DFT results

- zincblende AlP (F-43m), Zn interstitial: DFT-HSE06 (remark: a lower state may be missing; a further charge may be stable; this method missed its lab check) highest stable charge state 2 e, lowest stable charge state 0.00 e
- gas-phase reaction Ge(NEtMe)4 → Ge(NHMe)(NEtMe)3 + C2H4: PBE0-D3(BJ) imaginary frequency of the transition state (absolute value) 808 1/cm, internuclear distance of the partially broken C-H bond in the activated complex 1.745 Å, internuclear distance of the partially broken N-C bond in the activated complex 1.562 Å, length of the incipient N-H bond at the first-order saddle point 1.127 Å
- gas-phase reaction TeH(vinyl) → Te + C2H4: transition-state theory on ωB97M-V//PBE0-D3(BJ) (remark: not checked against measurements; the products need a change of spin) log10 k<sub>uni</sub> (s⁻¹) in the high-pressure limit at 200 °C -2.5, log10 k<sub>uni</sub> (s⁻¹) in the high-pressure limit at 300 °C 0.2, log10 k<sub>uni</sub> (s⁻¹) in the high-pressure limit at 400 °C 2.1
- gallium nitride GaN, H–F defect pair (H<sub>i</sub>–F<sub>N</sub>), charge +1, atom: Ga with 3 N at 1.89 to 1.91 Å and 1 F at 1.93 Å, 1.9 Å from the defect: DFT-r2SCAN ground-state q<sub>Bader</sub>(Ga) 1.66 e, Bader charge difference Δq of Ga (defective minus pristine crystal) 0.05 e
- elementary step BF<sub>3</sub>* + * → BF<sub>2</sub>* + F* on Ir(111): harmonic transition-state theory on optB88-vdW//rev-vdW-DF2 (remark: the same calculation in rev-vdW-DF2 missed its lab check on barriers) log10(k<sub>f</sub>/s⁻¹) at 200 °C 2.8, log10(k<sub>f</sub>/s⁻¹) at 300 °C 4.3, log10(k<sub>f</sub>/s⁻¹) at 400 °C 5.3, log10 of the reverse reaction rate per site in s⁻¹ at unit coverages and 300 °C 12.1, log10 of the reaction probability per incident gas molecule at 300 °C -8.1
- isolated neutral V–Bi atom pair, lowest electronic state found, spin-unrestricted: scalar-relativistic MP2 (remark: unlike r2SCAN's) number of unpaired electrons (n<sub>α</sub> − n<sub>β</sub>) at r = 1.2 Å 2, number of unpaired electrons (n<sub>α</sub> − n<sub>β</sub>) at r = 1.3 Å 2
- Al (Fm-3m), Se solute atom at an Al lattice site, coherent TB on (111),: r2SCAN (VASP) (remark: not checked against measurements; the reference site may not be converged; a lower structure may be missing) segregation energy at the site closest to the fault plane (negative = bound) -0.080 eV
- gas-phase reaction e + TiBr → Ti⁺ + Br + 2e: r2SCAN-D4//ωB97X-D3(BJ) (remark: not checked against measurements; includes a large, rough spin-orbit shift) E<sub>th</sub> (thermochemical, 0 K) 10.65 eV
- Zr-Ir-Sn compound ZrIrSn (P-62m), r2SCAN structure: LAK mean Fermi velocity v<sub>F</sub> 6.69 ×10⁵ m/s
- SiH3CH3 adsorbed on W(110): rev-vdW-DF2 nearest surface W distance from adsorbate Si 2.53 Å, nearest surface W distance from adsorbate H 1.81 Å, internal C-H bond length of the adsorbate 1.10 Å, internal C-Si bond length of the adsorbate 1.87 Å, longest silicon-hydrogen bond length in the adsorbate 1.77 Å
- Mn substituting for Ni at the Σ3 (112)[1-10] symmetric tilt grain boundary in CsCl-type NiAl, substituting on the most open Ni site, one solute atom per 0.80 nm²: DFT-r2SCAN (remark: not checked against measurements) E<sub>seg</sub> relative to a substitutional site in bulk NiAl (negative if bound) -0.33 eV
- a-HfO<sub>2</sub>/a-InGaZn<sub>4</sub>O<sub>7</sub> stack, Hf atom (bonded to 6 O at 1.96 to 2.16 Å; 6.0 Å into the amorphous HfO2 from the interface) in a stack: PBEsol ΔSCF on HSE06 geometries (remark: atoms' shifts narrowly missed their lab check; one small model of the interface; the frozen core made Hf's shifts 21% too large in test molecules) Hf 4f binding energy shift relative to the average inside the amorphous HfO<sub>2</sub> -0.59 eV, initial-state contribution to the Hf 4f core-level shift relative to the mean line inside the amorphous HfO<sub>2</sub> -0.68 eV, screening contribution to the Hf 4f binding energy shift relative to the average in the amorphous HfO<sub>2</sub> interior 0.09 eV
- intermediate of the gas-phase ligand exchange Al(CH3CH(CH3)O)(CH3)2 + Zn(C2H5)2 → Al(C2H5)(CH3)2 + Zn(CH3CH(CH3)O)(C2H5), singlet, with both the old and the new bonds: PW6B95-D3(BJ)//ωB97X-D3(BJ) (remark: not checked against measurements) enthalpy minus the summed enthalpies of the isolated reactants, all at 298 K -85.3 kJ mol⁻¹
- bare (0001) surface of α-Al<sub>2</sub>O<sub>3</sub>, C atom (in CH3Al; bonded to 3 H and Al) of reacted AlHMe2 (split into CH3Al (on O), H (on Al) and CH3 (on Al)), coverage 0.73 per nm²: r2SCAN on r2SCAN+rVV10 geometries (remark: other products may be lower) Bader atomic charge q(C) in the electronic ground state -0.77 e, Bader charge of C with the core hole (hole charge included) -1.39 e, increase in the adsorbate's Bader electron population with the core hole (an overestimate of the charge transfer) 0.12
- Lu-substituted wurtzite Al<sub>0.83</sub>Sc<sub>0.17</sub>N (16.7% cation-site substitution), stress-free, one quasi-random Al32Sc8Lu8N48 cell: DFT (LDA) (remark: the same calculation in r2SCAN+rVV10 missed its lab check) square of the thickness-mode electromechanical coupling factor k<sub>t</sub> 21.0 %
- missing O atom near the interface of amorphous HfO<sub>2</sub> with amorphous Al<sub>2</sub>O<sub>3</sub>, 0.5 Å into the amorphous Al2O3 from interface 2, at a site bonded to 2 Al + 1 Hf, Fermi level at the VBM of amorphous HfO2, against O2 molecules: HISS (remark: one site in one model; not checked against measurements) defect formation energy E<sub>f</sub> for q = +1 2.52 eV, defect formation energy E<sub>f</sub> for q = 0 5.97 eV, defect formation energy E<sub>f</sub> for q = -1 11.75 eV, defect formation energy E<sub>f</sub> for q = -2 17.36 eV
- β-Si<sub>3</sub>N<sub>4</sub>(0001) with 6.0 NH<sub>2</sub>/nm² and 6.0 NH/nm², band of the rock of CH3 bonded to N (the highest in wavenumber of 3 such; 3 modes per cell) at the reacting site after the step N-H* + Hf(NMe2)4 → N-Hf(NMe2)3* + HNMe2, 1.5 nm² cell: r2SCAN+rVV10 (remark: the product may have lower forms) fraction of the band's vibrational character from the assigned motion 70 %
- isolated neutral Cd–Au atom pair, lowest electronic state found, the interaction energy over the bare nuclei's repulsion: scalar-relativistic r2SCAN (remark: not checked against measurements) Coulomb screening factor for atoms 0.9 Å apart 0.00798, Coulomb screening factor for atoms 1 Å apart 0.00565, Coulomb screening factor for atoms 1.1 Å apart 0.00402, Coulomb screening factor for atoms 1.2 Å apart 0.00287, Coulomb screening factor for atoms 1.3 Å apart 0.00204, Coulomb screening factor for atoms 1.4 Å apart 0.00144
- O_S in free-standing monolayer 2H-MoS<sub>2</sub>: rev-vdW-DF2 equilibrium charge state at midgap 0.00 e
- amorphous InGaZnO_x (In/Ga/Zn molar ratio 2/1/1), H atom (of a hydroxyl; nearest O at 1.043 and 1.45 Å; its O has Ga at 2.02 Å (which has 3 O), In at 2.19 Å (5 O), In at 2.29 Å (7 O)) at interstitial H (charge -1; as a hydroxyl; nearest metals Ga at 2.4 Å, In at 2.7 Å, In at 2.7 Å, In at 2.8 Å and In at 2.8 Å): LAK on r2SCAN geometries (remark: such values missed their lab check, which had only other elements; a learned potential made the glass; metals trap two of the electrons, and in HSE06 such forms are almost never as stable as charge +1) nuclear quadrupole coupling constant C_Q of ²H 0.107 MHz, EFG asymmetry parameter η 0.06
- ionizing collision of an electron with a free CrOF molecule producing CrO + F⁺ + 2e: B2GP-PLYP-D3(BJ)//ωB97X-D3(BJ) (remark: not checked against measurements; spin-contaminated) E<sub>th</sub> (thermochemical, 0 K) 23.10 eV
- zinc-blende BP (F-43m), O on P's site, charge +1, no free-carrier scattering, 1e20 defects/cm³: HSE06 (partly with r2SCAN force constants) + T-matrix and Boltzmann transport (remark: the same calculation in r2SCAN missed its lab check on dopants that give free carriers) phonon thermal conductivity at 200 K 362 W/m-K, phonon thermal conductivity at 400 K 174 W/m-K, phonon thermal conductivity at 600 K 124 W/m-K
- amorphous InGaZnO_x (In/Ga/Zn molar ratio 1/2/1), In atom (bonded to 5 O; 3.01 Å from the defect) at an O vacancy holding two H (charge 0; as two H on metals; the missing O was bonded to 1 Ga and 3 Zn; nearest metals Zn at 1.7 Å, Zn at 1.9 Å, Zn at 1.9 Å, Ga at 2.4 Å and In at 3.5 Å): DFT-r2SCAN (remark: such values missed their lab check, which had only other elements; a learned potential made the glass; includes a lasting rearrangement of the glass) QCC C_Q for In-115 -290 MHz, EFG asymmetry parameter η 0.73
- the gas-phase reaction Si(CH3)2(N(CH3)2)2 + Si(OH)(OSiH3)3 → Si(CH3)2(N(CH3)2)(OSi(OSiH3)3) + HN(CH3)2, second reactant: a molecular model of a lone silanol; surface modeled: silica: ωB97X-D3(BJ) length of the reacting Si–N bond in the first reactant 1.73 Å, Mayer bond order of the reacting Si-N bond in the first reactant 1.09, Hirshfeld charge of Si in the first reactant 0.43 e, length of the reacting H–O bond in the second reactant 0.96 Å, second-reactant Mayer bond order for the H–O bond that undergoes reaction 0.93
- Ru(0001)-(2×2) with 0.25 ML of O in hcp sites, surface Ru atom (bonded to 9 Ru, and to I of the adsorbate; 1.2 Å below the adsorbate-free surface's top heavy atom; one of 5 alike) beside reacted TiI4 (split into ITi (on O and Ru) and 3 × I (on Ru)), coverage 0.99 per nm²: RPBE ΔSCF on r2SCAN+rVV10 geometries (remark: its lab check passed, but had no case like this; other products may be lower) Ru 3d5/2 binding energy (referenced to the Fermi level, calibrated to one measured line) 279.70 eV, Ru 3d5/2 binding energy shift relative to the substrate peak -0.30 eV
- strontium-doped ZrO<sub>2</sub>, antipolar orthorhombic phase (Pbca), 3.12% of cation sites doped, 1.56% of oxygen sites vacant as compensation, clamped to the polar phase's (001) plane at 0% biaxial strain, in its own lowest orientation, one quasi-random Zr31SrO63 cell: DFT (LDA) (remark: not checked against measurements) shortest pseudocubic lattice parameter 5.021 Å, pseudocubic lattice parameter b<sub>pc</sub>, with a<sub>pc</sub> ≤ b<sub>pc</sub> ≤ c<sub>pc</sub> 5.045 Å, length of the longest pseudocubic cell edge 5.222 Å
- amorphous form of InGaZnO<sub>4</sub>, O atom (bonded to 2 In and 2 Ga; 3.67 Å from the defect) at interstitial H (charge -1; as H on metal; nearest metals Zn at 1.7 Å, Ga at 1.7 Å, Zn at 2.7 Å, Ga at 3.2 Å and Ga at 3.2 Å): LAK on r2SCAN geometries (remark: such values missed their lab check; a learned potential made the glass; usually not the lowest form at this charge) ¹⁷O quadrupolar coupling constant C_Q 2.55 MHz
- S at the coincidence interface of Ru(0001) with Al-terminated α-Al2O3(0001), one solute atom per 0.76 nm², matched at 3:1 surface cells, rotated by 30°, Al2O3 strained by -1.6% and -1.6%: RPBE (remark: the same calculation in r2SCAN missed its lab check; an idealized interface, with no sites tried inside the Al2O3; the cell's two interfaces act on each other across the thin layer; a lower structure may exist) change in ideal work of separation per segregant atom, Rice-Wang thermodynamic model, segregant on the Ru fracture surface (negative if embrittling) -2.86 eV
- Cp adsorbed on Co(0001): rev-vdW-DF2 nearest surface Co distance from adsorbate C 2.02 Å, largest C-C bond length inside the adsorbate 1.47 Å
- gaseous PHBr, name: bromohydridophosphorus: ωB97X-D3(BJ) distance between P and H 1.420 Å, distance between P and Br 2.194 Å, angle Br-P-H 95 degrees
- Si-on-Co antisite defect 3.8 Å under the Si-terminated (111) face of CoSi<sub>2</sub>: RPBE on rescaled rev-vdW-DF2 geometries (remark: the same calculation in rev-vdW-DF2 missed its lab check on pure metals; the thin clean slab is slightly more stable with its upper planes slid) E<sub>f</sub>(Si_Co) vs. solid Si and FM bulk Co 1.76 eV
- baddeleyite-type HfO<sub>2</sub>, Te atom occupying an O lattice site, on the O site with 3 Hf neighbours at a mean 2.08 Å, net spin 0 μB at charge 0 and 1 μB at charge -1: DD-r2SCAN (remark: such values missed their lab check) E<sub>abs</sub> for electron photoemission to the conduction band from q = -1 (vertical) 1.73 eV